Simulation summary

the reactant complex of the gas-phase abstraction Al(C2H5)3 + Cl → Al(C2H4)(C2H5)2 + HCl, doublet | PBE0-D3(BJ)//ωB97X-D3(BJ) (remark: not checked against measurements) | enthalpy at 298 K relative to the separated reactants: -248.0 kJ/mol
reactant complex of the gas-phase abstraction Cu(Me-amd) + OH → Cu(CH3NC(CH3)NCH2) + H2O, doublet; Me-amd: N,N'-dimethylacetamidinate | PW6B95-D3(BJ)//ωB97X-D3(BJ) (remark: not checked against measurements) | enthalpy at 298 K relative to the separated reactants: -284.2 kJ/mol
post-reaction complex of the gas-phase protolysis Ta(N(CH₃)₂)5 + H₂O₂ → Ta(N(CH₃)₂)4(OOH) + HN(CH₃)₂, singlet | PBE0-D3(BJ)//ωB97X-D3(BJ) (remark: not checked against measurements) | enthalpy at 298 K relative to the separated reactants: -102.8 kJ/mol
the product complex of the gas-phase abstraction Ni(tmeda)Cl2 + Cl → Ni(CH3N(CH2)CH2CH2N(CH3)CH3)Cl2 + HCl, doublet; tmeda: tetramethylethylenediamine | r2SCAN-D4//ωB97X-D3(BJ) (remark: not checked against measurements; spin-contaminated) | enthalpy at 298 K relative to the separated reactants: -159.6 kJ/mol
an intermediate of the gas-phase ligand exchange Si(CH3)3(N(CH3)2) + SiCl(CH3)3 → SiCl(CH3)2(N(CH3)2) + Si(CH3)4, singlet, whose only reacting bonds are the old Si-C and the new Si-C | ωB97M-V//ωB97X-D3(BJ) (remark: not checked against measurements) | enthalpy at 298 K relative to the separated reactants: 182.7 kJ/mol
product complex of the gas-phase ligand exchange Hf(N(CH3)2)4 + SiH2Cl2 → Hf(N(CH3)2)3Cl + SiH2ClN(CH3)2, singlet | PW6B95-D3(BJ)//ωB97X-D3(BJ) (remark: not checked against measurements) | enthalpy at 298 K relative to the separated reactants: -143.0 kJ/mol
the product complex of the gas-phase ligand exchange Ga(CH3)2F + Al(CH3)3 → Ga(CH3)3 + Al(CH3)2F, singlet | ωB97M-V//ωB97X-D3(BJ) (remark: not checked against measurements) | enthalpy at 298 K relative to the separated reactants: -147.7 kJ/mol
product complex for the gas-phase abstraction reaction Zn(CH₃)₂ + O → Zn(CH₂)(CH₃) + OH, triplet | ωB97M-V//ωB97X-D3(BJ) (remark: not checked against measurements; a structure keeps a stray imaginary mode) | enthalpy at 298 K relative to the separated reactants: -135.9 kJ/mol
the product complex of the gas-phase protolysis Ru(EtCp)(dmpd) + HI → Ru(dmpd)I + EtCpH, singlet; EtCpH: 1-ethylcyclopentadiene, dmpd: 2,4-dimethylpentadienyl | ωB97M-V//ωB97X-D3(BJ) (remark: not checked against measurements) | enthalpy at 298 K relative to the separated reactants: -15.9 kJ/mol
reactant complex of the gas-phase insertion Pt(MeCp)(CH3)3 + GeH2 → Pt(GeH2CH3)(MeCp)(CH3)2, singlet | ωB97M-V//ωB97X-D3(BJ) (remark: not checked against measurements) | enthalpy at 298 K relative to the separated reactants: -109.1 kJ/mol
product complex (PC) for NiCl₂ + HBr → NiBrCl + HCl (protolysis, gas phase), triplet | ωB97M-V//ωB97X-D3(BJ) (remark: not checked against measurements) | enthalpy at 298 K relative to the separated reactants: -48.6 kJ/mol
reactant complex of the gas-phase protolysis WH2Cp2 + CH3C(O)OH → WH(CH3C(O)O)Cp2 + H2, singlet | ωB97M-V//ωB97X-D3(BJ) (remark: not checked against measurements) | enthalpy at 298 K relative to the separated reactants: -39.1 kJ/mol
entrance-channel complex of the gas-phase IrCl(CO)₃ + H₂O₂ → Ir(OOH)(CO)₃ + HCl protolysis, singlet | PW6B95-D3(BJ)//ωB97X-D3(BJ) (remark: not checked against measurements) | enthalpy at 298 K relative to the separated reactants: -21.8 kJ/mol
pre-reactive complex for the oxidative addition reaction MoI₄ + N₂H₄ → Mo(NH₂)₂I₄ in the gas phase, triplet | ωB97M-V//ωB97X-D3(BJ) (remark: not checked against measurements) | enthalpy at 298 K relative to the separated reactants: -106.9 kJ/mol
reactant complex of the gas-phase abstraction Ru(CH2CHCHCH2)(PhEt) + Br → Ru(cyclo[C(CHCH3)CHCHCHCHCH])(CH2CHCHCH2) + HBr, doublet; PhEt: ethylbenzene | PW6B95-D3(BJ)//ωB97X-D3(BJ) (remark: not checked against measurements) | enthalpy at 298 K relative to the separated reactants: -121.2 kJ/mol
product complex (PC) for HfH₂Cl₂ + H₂ → HfH₃Cl + HCl (protolysis, gas phase), singlet | ωB97M-V//ωB97X-D3(BJ) (remark: not checked against measurements) | enthalpy at 298 K relative to the separated reactants: 176.3 kJ/mol
the reactant complex of the gas-phase protolysis Ti(CH3O)2Cl2 + CH3OH → Ti(CH3O)3Cl + HCl, singlet | ωB97M-V//ωB97X-D3(BJ) (remark: not checked against measurements) | enthalpy at 298 K relative to the separated reactants: -51.6 kJ/mol
reactant complex of the gas-phase protolysis Nb(N(CH₃)₂)5 + HCOOH → Nb(N(CH₃)₂)4(HCOO) + HN(CH₃)₂, singlet | PW6B95-D3(BJ)//ωB97X-D3(BJ) (remark: not checked against measurements) | enthalpy at 298 K relative to the separated reactants: -37.0 kJ/mol
product complex of the gas-phase protolysis Cu(hfac)(vtms) + HI → Cu(vtms)I + Hhfac, singlet; Hhfac: hexafluoroacetylacetone (enol), hfac: hexafluoroacetylacetonate, vtms: vinyltrimethylsilane, SiC5H12 | r2SCAN-D4//ωB97X-D3(BJ) (remark: not checked against measurements) | enthalpy at 298 K relative to the separated reactants: -20.9 kJ/mol
product complex (PC) for InCl₂F + HCl → InCl₃ + HF (protolysis, gas phase), singlet | ωB97M-V//ωB97X-D3(BJ) (remark: not checked against measurements) | enthalpy at 298 K relative to the separated reactants: -94.5 kJ/mol
reactant complex of the gas-phase abstraction Ir(cod)Cp + CH3 → Ir(cyclo[CH2CH2CHCHCH2CHCHCH])Cp + CH4, doublet; cod: 1,5-cyclooctadiene | r2SCAN-D4//ωB97X-D3(BJ) (remark: not checked against measurements) | enthalpy at 298 K relative to the separated reactants: -6.0 kJ/mol
an intermediate of the gas-phase ligand exchange Ta(CH3)3Cl2 + Zn(C2H5)2 → Ta(C2H5)(CH3)2Cl2 + Zn(C2H5)(CH3), singlet, with both the old and the new bonds, off the path | ωB97M-V//ωB97X-D3(BJ) (remark: not checked against measurements) | enthalpy at 298 K relative to the separated reactants: 9.0 kJ/mol
the product complex of the gas-phase ligand exchange HfHI3 + SiH4 → HfH2I2 + SiH3I, singlet | ωB97M-V//ωB97X-D3(BJ) (remark: not checked against measurements) | enthalpy at 298 K relative to the separated reactants: 82.4 kJ/mol
reactant complex of the gas-phase protolysis Ta((CH3)3CN)(N(CH3)2)3 + HCOOH → Ta((CH3)3CN)(N(CH3)2)2(HCOO) + HN(CH3)2, singlet | r2SCAN-D4//ωB97X-D3(BJ) (remark: not checked against measurements) | enthalpy at 298 K relative to the separated reactants: -49.5 kJ/mol